| Crystal | Symmetry | Case | Method | Remark | γ_surf [J/m²] | lab value |
|---|---|---|---|---|---|---|
| B1 InN(001) slab | - | film thickness 4.7 Å | LDA | - | 1.0 | - |
| InAl2Sb3 | P3m1 | (11-20) surface, 9.0 Å film | PET-OMat-S (machine-learned potential) | - | 0.4 | - |
| niccolite (NiAs) | - | (112̄0) facet, film thickness 3.6 Å | GGA-PBEsol | doubtful: it includes the strain energy of another functional's geometry | 0.8 | - |
| Ga₂AsSb(112̄0) slab | P3m1 | film thickness 4.2 Å | MACE-MPA-0 (machine-learned potential) | - | 0.4 | - |
| R-Nb₂O₅(110) slab | - | film thickness 3.7 Å | LAK | doubtful: it includes the strain energy of another functional's geometry | 0.6 | - |
| Cs₂NaScF₆(110) slab | Fm3̄m | film thickness 12.1 Å | rSCAN | doubtful: it includes the strain energy of another functional's geometry | 0.4 | - |
| MgZnO₂(010) slab | C2/m | film thickness 7.6 Å | SevenNet-0 (machine-learned potential) | - | 1.8 | - |
| cotunnite-type CaF₂(010) slab | - | film thickness 5.5 Å | GGA-PBE | - | 0.5 | CaF2 (phase not stated): surface energy = 0.45 J/m² (78 K) |
| TaNbN₂(100) slab | Imm2 | film thickness 5.8 Å | optB88-vdW | doubtful: it includes the strain energy of another functional's geometry | 3.5 | - |
| MgSiO₃(001) slab | C2/m | film thickness 11.0 Å | LDA | doubtful: it includes the strain energy of another functional's geometry | 2.0 | - |
| TiTaCN | R3m | (11-20) surface, 6.1 Å film | GGA-PBE | doubtful: it includes the strain energy of another functional's geometry | 3.1 | - |
| InGaS₃(112̄0) slab | R3c | film thickness 9.5 Å | r2SCAN+D3(BJ) | - | 0.6 | - |
| BaCaGa₄P₄(112̄0) slab | P3̄m1 | film thickness 5.9 Å | optB88-vdW | doubtful: it includes the strain energy of another functional's geometry | 1.0 | - |
| ScTaB2 | Pmn21 | (100) surface, 6.3 Å film | PET-OMat-S (machine-learned potential) | - | 2.6 | - |
| TiPdSi₂(010) slab | Pmc2₁ | film thickness 9.6 Å | PET-OMat-S (machine-learned potential) | - | 1.3 | - |
| HfZrO₄(100) slab | Pmmn | film thickness 8.9 Å | GGA-PBE | doubtful: it includes the strain energy of another functional's geometry | 1.4 | - |
| Cd₂SeTe(112̄0) slab | P3m1 | film thickness 4.5 Å | RPBE | doubtful: it includes the strain energy of another functional's geometry | 0.1 | - |
| TiVSi4 | P2/c | (001) surface, 8.1 Å film | r²SCAN | doubtful: it includes the strain energy of another functional's geometry | 2.4 | - |
| LiSbSe₂(010) slab | P2₁/m | film thickness 14.4 Å | PET-OMat-S+D3(BJ) (machine-learned potential) | doubtful | 0.4 | - |
| rock-salt ScN(110) slab | Fm3̄m | film thickness 9.6 Å | optB88-vdW | doubtful: it includes the strain energy of another functional's geometry | 3.0 | - |
| W₃Ge₂Si₄(010) slab | C2/m | film thickness 9.2 Å | GGA-PBE | - | 2.0 | - |
| ZrVC₂(112̄0) slab | R3̄m | film thickness 9.3 Å | r²SCAN | - | 2.9 | - |
| WTiO₄(001) slab | P2₁/c | film thickness 7.5 Å | PET-MAD-S 1.6 (machine-learned potential) | - | 1.5 | - |
| TiAl4 | R-3m | (11-20) surface, 7.3 Å film | GGA-PBE | - | 1.2 | - |
| Ag₃SnP₇(010) slab | P2₁/m | film thickness 5.5 Å | GGA-PBEsol | - | 0.8 | - |
| ScNi2Si2 | I4/mmm | (100) surface, 7.6 Å film | PET-OMat-S (machine-learned potential) | - | 1.8 | - |
| CsRbPt₃S₄(110) slab | Fmm2 | film thickness 8.3 Å | GGA-PBE | doubtful: it includes the strain energy of another functional's geometry | 0.8 | - |
| pyrite-type AuSb₂(001) slab | - | film thickness 10.2 Å | PET-MAD-S 1.6 (machine-learned potential) | - | 0.4 | - |
| SnCdTe2 | R-3m | (11-20) surface, 4.4 Å film | LDA | - | 0.3 | - |
| IrCuAl₂(110) slab | Cmme | film thickness 8.7 Å | GGA-PBE | - | 1.6 | - |
| MgZn₃S₄(100) slab | Pmn2₁ | film thickness 5.7 Å | GGA-PBEsol | - | 0.5 | - |
| TaW(100) slab | Cmmm | film thickness 8.1 Å | EAM (force field) | - | 2.7 | - |